Calculated properties

crystal; symmetry; system; functional; remark; substitutional energy [eV]
MAX-phase Mo2GaC; -; Nb substituting for Mo (NbMo), 1 in every 16 substituted; MACE-MPA-0 (machine-learned potential); -; -0.84
Mg2TiGa; P4/mmm; Ta substituting for Ti (TaTi), 1 in every 8 substituted; DFT-HSE06; -; 0.65
B1 HfN; -; Ga substituting for Hf (GaHf), 1 in every 16 substituted; DFT-PBEsol; -; 4.49
α-Ta2C; P-3m1; Ni substituting for Ta (NiTa), 1 in every 18 substituted; DFT-PBEsol; -; 2.57
Al6N5P; P31m; Ge substituting for P (GeP), 1 in every 6 substituted; GAM; doubtful: it includes the strain energy of another functional's geometry; 3.89
Ti3WSi8; C222; In substituting for Si (InSi) (next to 9 Si, 4 Ti and 1 W), 1 in every 16 substituted; MACE-MPA-0 (machine-learned potential); -; 1.89
Sc4PdNi2Zn; R-3m; Mn substituting for Sc (MnSc) (next to 4 Ni, 1 Pd and 3 Zn), 1 in every 16 substituted; DFT-PBEsol; -; 1.41
In5GaP5As; P3m1; Ge substituting for P (GeP) (site 4 of 5), 1 in every 20 substituted; r²SCAN+rVV10; -; 1.54
Ti2Ag; I4/mmm; W substituting for Ag (WAg), 1 in every 9 substituted; PET-OMat-S (machine-learned potential); -; 1.32
Hf5IrGa2; Fmmm; Zr substituting for Hf (6-fold site), 1 in 20; MS-B86bl; doubtful: it includes the strain energy of another functional's geometry; -0.10
SnGe12Si3; Pm; P substituting for Ge (site 12 of 12), 1 in 24; DFT (LDA); doubtful: it includes the strain energy of another functional's geometry; 0.06
delafossite CuAlO2; R-3m; Ga substituting for Cu, 1 in 7; optB86b-vdW; doubtful: it includes the strain energy of another functional's geometry; 0.24
CaSiO3-walstromite; -; Na substituting for Ca (NaCa) (site 3 of 3), 1 in every 6 substituted; DFT-PBEsol; -; 5.08
Cu2HfP2; P-3m1; Sc substituting for Hf, 1 in 6; PET-OMat-S (machine-learned potential); -; -0.53
ZrSnS2Se2; C2/m; In substituting for Sn (InSn), 1 in every 6 substituted; PET-OMAD-S+D3(BJ) (machine-learned potential); -; 0.34
thortveitite-type In2Si2O7; -; Y substituting for In (YIn), 1 in every 8 substituted; SevenNet-l3i5 (machine-learned potential); -; -5.27
PbS; P21/m; Au substituting for Pb (AuPb) (6-fold site), 1 in every 16 substituted; MS0; doubtful: it includes the strain energy of another functional's geometry; 1.78
TaNb2Mo3; Cmmm; Hf substituting for Mo (HfMo) (next to 4 Mo and 4 Nb), 1 in every 12 substituted; SevenNet-l3i5 (machine-learned potential); -; 0.26
CuNiIrS4; Imma; Nb substituting for Ir (NbIr), 1 in every 4 substituted; PET-MAD-S 1.6 (machine-learned potential); -; -1.75
RuNi2Al3; P-3m1; Ge substituting for Al (GeAl) (next to 6 Ni and 2 Ru), 1 in every 18 substituted; BEEF-vdW; -; 1.17
InGa5PSb5; P3m1; Zn substituting for Ga (ZnGa) (site 1 of 5), 1 in every 20 substituted; DFT (LDA); doubtful: it includes the strain energy of another functional's geometry; 0.27
Ca5Ge3; I4/mcm; Sb substituting for Ge (8-fold site), 1 in 12; PET-MAD-S 1.6 (machine-learned potential); -; -1.53
YbPt3; Pm-3m; Fe substituting for Pt (FePt), 1 in every 24 substituted; DFT-r2SCAN; doubtful: it includes the strain energy of another functional's geometry; 0.80
Cd3HgTe4; Amm2; S substituting for Te (STe) (next to 4 Cd), 1 in every 16 substituted; DFT (LDA); doubtful: it includes the strain energy of another functional's geometry; -0.40
L12 TaIr3; Pm-3m; Ag substituting for Ir (AgIr), 1 in every 24 substituted; DFT-r2SCAN; -; 2.27
MgRh2; Fd-3m; In substituting for Mg (InMg), 1 in every 8 substituted; PET-OMat-S (machine-learned potential); -; 0.48
Au7Ag5; C2/m; Zn substituting for Ag (ZnAg) (next to 5 Ag and 7 Au), 1 in every 15 substituted; DFT (LDA); doubtful: it includes the strain energy of another functional's geometry; -0.25
FeCoAs; P-62m; Ni substituting for Fe, 1 in 9; DFT-r2SCAN; -; -0.24
CdZn5S2Se4; P1; As substituting for Se (site 2 of 4), 1 in 8; SevenNet-0+D3(BJ) (machine-learned potential); -; 1.49
Pd2Si; P31m; In substituting for Si (InSi) (site 2 of 2), 1 in every 9 substituted; DFT-r2SCAN; -; 0.40
Hf2Se3Te; Pm; Sb substituting for Se (SbSe) (site 2 of 3), 1 in every 12 substituted; HSE06+D3(BJ); doubtful: it includes the strain energy of another functional's geometry; 2.81
Rh2Al5; P63/mmc; Co substituting for Rh (CoRh) (9-fold site), 1 in every 8 substituted; AM05; doubtful: it includes the strain energy of another functional's geometry; 0.68